Simulation summary

amorphous SiO2 with 4.1 OH per nm², reaction O-H* + O-PCl2* → (O)2PCl* + HCl (later ligand exchange; following O-H* + PCl3 → O-PCl2* + HCl; the grafted P is bonded to one O of the surface), 1.45 nm² cell
functional: r²SCAN+rVV10
remark: this method missed its lab check on barriers; one patch of a glass that a learned potential made
activation energy: 1.25 eV
backward barrier from the adsorbed products: 1.23 eV

hydrogen-terminated germanium (111) with one Ge-H bond per top-layer atom, etch step (*Ge)GeBr3 + HCl(g) → *GeH + GeBr3Cl(g) (HCl breaking the last Ge-Ge back bond), periodic slab with a lateral area of 1.25 nm²
functional: rev-vdW-DF2//r²SCAN+rVV10
remark: r2SCAN+rVV10 missed its lab check on barriers; a barrierless path may exist
activation barrier relative to the adsorbed reactants: 2.13 eV
transition state energy E$_{TS}$ referenced to the free reactants: 1.88 eV
backward barrier from the surface-bound products: 1.70 eV
overall reaction barrier, taken as the greatest climb from any state to a later one on the energy profile including desorption: 2.13 eV

Si(110) surface with all other surface sites capped by H, reaction Si2H6(g) → SiH3* + SiH3* (dissociative adsorption) at two top atoms that face each other across a trough (bare Si and bare Si), 1.25 nm² slab cell
functional: r²SCAN+rVV10
remark: this method missed its lab check on barriers; a barrierless path may exist
activation barrier relative to the adsorbed state: 0.48 eV
relative energy of the transition state (zero = separated reactants): 0.22 eV
reverse activation energy: 2.59 eV
E$_a$,overall (largest energy increase from any state to a later one): 0.48 eV

(0001)-oriented beta-Si$_3$N$_4$ with surface concentrations of 6.0 NH$_2$/nm2 and 6.0 NH/nm2, reaction N-Ti(NMe2)3* + NH3 + NH3 → N-Ti(NH2)(NMe2)2* + HNMe2 + NH3 (co-reactant's ligand exchange; following N-H* + Ti(NMe2)4 → N-Ti(NMe2)3* + HNMe2; the grafted Ti is bonded to one NH of the surface), periodic cell with a 1.50 nm² cross section
functional: HSE06-D3(BJ)//r²SCAN+rVV10 with a CCSD(T) cluster correction
remark: r2SCAN+rVV10 missed its lab check on barriers
energy barrier relative to the adsorbed reactants: 1.00 eV
transition state energy E$_{TS}$ referenced to the non-interacting reactants: 0.32 eV
backward activation energy from the adsorbed product complex: 0.62 eV
overall barrier for reaction and desorption, taken as the largest uphill energy difference from any earlier to any later state: 1.00 eV

hydroxylated α-Al2O3(0001), with 15.3 bridging OH per nm², reaction O-H* + Ta(NtBu)(NEt2)3 → O-Ta(NtBu)(NEt2)2* + HNEt2 (first ligand exchange), 1.37 nm² cell
functional: RPBE//r²SCAN+rVV10
remark: r2SCAN+rVV10 missed its lab check on barriers
ΔE‡ (largest minimum-to-saddle-point energy rise): 2.52 eV
relative energy of the transition state (zero = separated reactants): 3.16 eV
E$_a$,rev (largest minimum-to-saddle rise): 0.24 eV